Calculated properties

Compound & Symmetry & System & Method & Result \\
\hline
K$_2$BaIrO$_4$ & I$\bar{4}$m2 & under biaxial strain of -1% in the (001) plane & r2SCAN & largest atomic spin magnetic moment 1.667 μ_B; strain energy 2.457 meV per atom; half-trace of the in-plane stress tensor (compression negative) -2.038 GPa \\
NbS & P$\bar{6}$m2 & under biaxial strain of -1% in the (10$\bar{1}$0) plane & PBEsol+DMFT & largest persistent d-electron local moment in the paramagnet 0.105 μ_B; max. d-shell μ$_{inst}$ 1.716 μ_B; quasiparticle mass renormalisation 1.113 \\